crystal; space group; functional; incompressibility [GPa]
InCu2BaS4; I222, orthorhombic; PET-OMat-S (machine-learned potential); 54
RbIrTe2; P-3m1; PET-OMAD-S (machine-learned potential); 49
GaZnHfMg; Pmmm, orthorhombic; PBEsol; 96
Ba4PBiO; I4mm; PBEsol; 37
Cs2K2OAt2; I4/mmm; SG4; 9
GaAlBaTe4; P-42m, tetragonal; PBEsol; 25
KRb2I3; P-3m1, trigonal; PET-MAD-S 1.6 (machine-learned potential); 11
K4OBrI; I4mm; PBEsol; 16
Co2RuW; P4/mmm, tetragonal; BEEF-vdW; 276
CsRbF2; P4/mmm; PET-MAD-S 1.6+D3(BJ) (machine-learned potential); 35
Hf3TeSe2H3I3; Cm; SevenNet-l3i5+D3(BJ) (machine-learned potential); 66
ordered HgSe0.8Te0.2; R3m, rhombohedral; PBEsol; 49
Cd2Hg2Se2STe; Pm; PBEsol; 50
CdZnSi2P3As; P1, triclinic; PET-OMAD-S (machine-learned potential); 80
In2Nb; P4/mmm, tetragonal; HSEsol; 112
Li3PTeSe3; Cm, monoclinic; MACE-MPA-0 (machine-learned potential); 22
SnLa2BaO6; R3, rhombohedral; PBEsol; 101
ZnCu2La2; Immm, orthorhombic; PBEsol; 65
La2Ge2Te; R-3m, rhombohedral; PBEsol; 64
CuPdSrGe2; I-4m2, tetragonal; PBEsol; 86
Cu2La2GeSi; P4mm, tetragonal; PET-MAD-S 1.6 (machine-learned potential); 56
V2BaKO6; Fm-3m, cubic; PBEsol; 193
GaPdLi2; F-43m, cubic; PET-OMAD-S (machine-learned potential); 73
Au6Rb2Se3S; Cm, monoclinic; PBEsol; 15